Calculated properties

Calculations on stannite Cu2HgGeTe4 in I-42m with PET-OMAD-S (machine-learned potential) yield a bulk modulus of 51 GPa.
Calculations on Sc2InAlN4 in P2/m with DFT-PBEsol yield a bulk modulus of 212 GPa.
With PET-OMAD-S (machine-learned potential), we obtain for MgCuZn2Se4 in I-42m a bulk modulus of 60 GPa.
Calculations on MgCu4Al in F-43m with DFT-HSE06 yield a bulk modulus of 104 GPa.
Calculations on CaPdRhGe2 in I-4m2 with PET-OMat-S (machine-learned potential) yield a bulk modulus of 89 GPa.
With DFT-PBEsol, we obtain for Hf3V3C2N4 in P3m1 a bulk modulus of 283 GPa.
With DFT-PBEsol, we obtain for CaScCu2Si2 in P-3m1 a bulk modulus of 84 GPa.
Calculations on MgY3C in Pm-3m with DFT-PBEsol yield a bulk modulus of 69 GPa.